A H_i center in NaNbO2 (space group P63/mmc) was studied in r²SCAN, against HSE06's band edges, where its distance of the deepest charge transition level from the closer band edge equals 0.97 eV, its donor CTL below the CB minimum equals 0.97 eV and its interstitial hydrogen acceptor energy EA − EV equals 1.62 eV.

Within r²SCAN+rVV10, against HSE06's band edges, a H_i center in CsS3 (space group P-1) is found to have a distance of the deepest charge transition level from the closer band edge of 1.23 eV, a donor CTL below the CB minimum of 1.71 eV and an interstitial hydrogen acceptor energy EA − EV of 1.23 eV.

Within r²SCAN+rVV10, against HSE06's band edges, a H_i center in LiYTe2 (space group P-3m1) is found to have a distance of the deepest charge transition level from the closer band edge of 0.57 eV, a donor CTL below the CB minimum of 0.98 eV and an interstitial hydrogen acceptor energy EA − EV of 0.57 eV.

A Ba_Cs center in Cs2ZnH4 (space group Pnma) was studied in r²SCAN, against HSE06's band edges, where its distance of the deepest charge transition level from the closer band edge equals 0.89 eV and its EC − ED of the dopant equals 0.89 eV.

A H_i center in SrSnS3 (space group Pnma) was studied in r²SCAN, against HSE06's band edges, where its distance of the deepest charge transition level from the closer band edge equals 0.07 eV, its donor CTL below the CB minimum equals 0.07 eV and its interstitial hydrogen acceptor energy EA − EV equals 1.60 eV.

Within a hydrogen-like model (on r²SCAN+rVV10's band mass), a Ge_Sb center in TlSbO3 (space group P-31c) is found to have a distance of the deepest charge transition level from the closer band edge of 0.10 eV and a dopant acceptor level above the valence band maximum of 0.10 eV.